Simulation summary

When Zn₃HgTe₄ (space group I-42m, no. 121) (temperature: 300, mass of: Hg, mass: 65.4) is calculated with Boltzmann equation in r²SCAN, with Hg's mass set to 65.4, the wave-like tunneling fraction of the lattice thermal conductivity at 300 K from the Boltzmann transport equation in r2SCAN with the mass of one element altered is 2.04 %, the four-phonon scattering fraction for heat-carrying modes at 300 K from the Boltzmann transport equation with r2SCAN and an altered atomic mass for one element is 26.8 %, the phonon MFP at 50% κ_L accumulation at 300 K from the r2SCAN BTE with the atomic mass of one element modified is 141.6 nm, the lattice thermal conductivity along the a axis at 300 K from the Boltzmann transport equation in r2SCAN with the atomic mass of one element changed is 6.21 W/m-K, the r2SCAN lattice thermal conductivity κ_lat in the b direction at 300 K from the Boltzmann transport equation with one element's mass altered is 6.21 W/m-K and the lattice thermal conductivity along the c axis at 300 K (BTE, r2SCAN, one element's mass modified) is 5.75 W/m-K. We ran Boltzmann equation in r²SCAN+rVV10, with Ag's mass set to 35 on chalcopyrite silver gallium telluride (temperature: 300, mass of: Ag, mass: 35.0) and found that its wave-like tunneling fraction of the lattice thermal conductivity at 300 K from the Boltzmann transport equation in r2SCAN with the mass of one element altered is 3.37 %, its four-phonon scattering fraction for heat-carrying modes at 300 K from the Boltzmann transport equation with r2SCAN and an altered atomic mass for one element is 32.9 %, its phonon MFP at 50% κ_L accumulation at 300 K from the r2SCAN BTE with the atomic mass of one element modified is 36.6 nm, its lattice thermal conductivity along the a axis at 300 K from the Boltzmann transport equation in r2SCAN with the atomic mass of one element changed is 2.70 W/m-K, its r2SCAN lattice thermal conductivity κ_lat in the b direction at 300 K from the Boltzmann transport equation with one element's mass altered is 2.70 W/m-K and its lattice thermal conductivity along the c axis at 300 K (BTE, r2SCAN, one element's mass modified) is 2.61 W/m-K. We ran Boltzmann equation in r²SCAN, with Na's mass set to 92 on Ti₂Al₅NaO₁₂ (space group Pbam, no. 55) (temperature: 300, mass of: Na, mass: 92.0) and found that its wave-like tunneling fraction of the lattice thermal conductivity at 300 K from the Boltzmann transport equation in r2SCAN with the mass of one element altered is 9.54 %, its four-phonon scattering fraction for heat-carrying modes at 300 K from the Boltzmann transport equation with r2SCAN and an altered atomic mass for one element is 6.9 %, its phonon MFP at 50% κ_L accumulation at 300 K from the r2SCAN BTE with the atomic mass of one element modified is 10.4 nm, its lattice thermal conductivity along the a axis at 300 K from the Boltzmann transport equation in r2SCAN with the atomic mass of one element changed is 4.18 W/m-K, its r2SCAN lattice thermal conductivity κ_lat in the b direction at 300 K from the Boltzmann transport equation with one element's mass altered is 3.96 W/m-K and its lattice thermal conductivity along the c axis at 300 K (BTE, r2SCAN, one element's mass modified) is 17.52 W/m-K. We ran Boltzmann equation in r²SCAN, with Cd's mass set to 65.4 on Cu2CdSiS4 (space group Pmn21) (temperature: 300, mass of: Cd, mass: 65.4) and found that its wave-like tunneling fraction of the lattice thermal conductivity at 300 K from the Boltzmann transport equation in r2SCAN with the mass of one element altered is 4.00 %, its four-phonon scattering fraction for heat-carrying modes at 300 K from the Boltzmann transport equation with r2SCAN and an altered atomic mass for one element is 13.0 %, its phonon MFP at 50% κ_L accumulation at 300 K from the r2SCAN BTE with the atomic mass of one element modified is 128.0 nm, its lattice thermal conductivity along the a axis at 300 K from the Boltzmann transport equation in r2SCAN with the atomic mass of one element changed is 4.22 W/m-K, its r2SCAN lattice thermal conductivity κ_lat in the b direction at 300 K from the Boltzmann transport equation with one element's mass altered is 3.55 W/m-K and its lattice thermal conductivity along the c axis at 300 K (BTE, r2SCAN, one element's mass modified) is 4.55 W/m-K. We ran Boltzmann equation in r²SCAN, with P's mass set to 74.9 on SnMg₂SiP₄ (space group I-4, no. 82) (temperature: 300, mass of: P, mass: 74.9) and found that its wave-like tunneling fraction of the lattice thermal conductivity at 300 K from the Boltzmann transport equation in r2SCAN with the mass of one element altered is 0.00 %, its four-phonon scattering fraction for heat-carrying modes at 300 K from the Boltzmann transport equation with r2SCAN and an altered atomic mass for one element is 7.0 %, its phonon MFP at 50% κ_L accumulation at 300 K from the r2SCAN BTE with the atomic mass of one element modified is 222.8 nm, its lattice thermal conductivity along the a axis at 300 K from the Boltzmann transport equation in r2SCAN with the atomic mass of one element changed is 17.33 W/m-K, its r2SCAN lattice thermal conductivity κ_lat in the b direction at 300 K from the Boltzmann transport equation with one element's mass altered is 17.33 W/m-K and its lattice thermal conductivity along the c axis at 300 K (BTE, r2SCAN, one element's mass modified) is 17.81 W/m-K. We ran Boltzmann equation in r²SCAN, with Ge's mass set to 28.1 on Nd₂GeO₅ (space group P2₁/c, no. 14) (temperature: 300, mass of: Ge, mass: 28.1) and found that its wave-like tunneling fraction of the lattice thermal conductivity at 300 K from the Boltzmann transport equation in r2SCAN with the mass of one element altered is 32.63 %, its four-phonon scattering fraction for heat-carrying modes at 300 K from the Boltzmann transport equation with r2SCAN and an altered atomic mass for one element is 19.9 %, its phonon MFP at 50% κ_L accumulation at 300 K from the r2SCAN BTE with the atomic mass of one element modified is 6.0 nm, its lattice thermal conductivity along the a axis at 300 K from the Boltzmann transport equation in r2SCAN with the atomic mass of one element changed is 1.40 W/m-K, its r2SCAN lattice thermal conductivity κ_lat in the b direction at 300 K from the Boltzmann transport equation with one element's mass altered is 1.66 W/m-K and its lattice thermal conductivity along the c axis at 300 K (BTE, r2SCAN, one element's mass modified) is 1.58 W/m-K. We ran Boltzmann equation in r²SCAN, with S's mass set to 127.6 on Cu2CdGeTe2S2 (space group C2) (temperature: 300, mass of: S, mass: 127.6) and found that its wave-like tunneling fraction of the lattice thermal conductivity at 300 K from the Boltzmann transport equation in r2SCAN with the mass of one element altered is 2.33 %, its four-phonon scattering fraction for heat-carrying modes at 300 K from the Boltzmann transport equation with r2SCAN and an altered atomic mass for one element is 13.7 %, its phonon MFP at 50% κ_L accumulation at 300 K from the r2SCAN BTE with the atomic mass of one element modified is 85.5 nm, its lattice thermal conductivity along the a axis at 300 K from the Boltzmann transport equation in r2SCAN with the atomic mass of one element changed is 3.73 W/m-K, its r2SCAN lattice thermal conductivity κ_lat in the b direction at 300 K from the Boltzmann transport equation with one element's mass altered is 3.74 W/m-K and its lattice thermal conductivity along the c axis at 300 K (BTE, r2SCAN, one element's mass modified) is 4.06 W/m-K. When Zn₅SeS₄ (space group I-4m2, no. 119) (temperature: 300, mass of: Se, mass: 32.1) is calculated with Boltzmann equation in r²SCAN, with Se's mass set to 32.1, the wave-like tunneling fraction of the lattice thermal conductivity at 300 K from the Boltzmann transport equation in r2SCAN with the mass of one element altered is 1.14 %, the four-phonon scattering fraction for heat-carrying modes at 300 K from the Boltzmann transport equation with r2SCAN and an altered atomic mass for one element is 21.0 %, the phonon MFP at 50% κ_L accumulation at 300 K from the r2SCAN BTE with the atomic mass of one element modified is 280.0 nm, the lattice thermal conductivity along the a axis at 300 K from the Boltzmann transport equation in r2SCAN with the atomic mass of one element changed is 29.49 W/m-K, the r2SCAN lattice thermal conductivity κ_lat in the b direction at 300 K from the Boltzmann transport equation with one element's mass altered is 29.49 W/m-K and the lattice thermal conductivity along the c axis at 300 K (BTE, r2SCAN, one element's mass modified) is 24.29 W/m-K.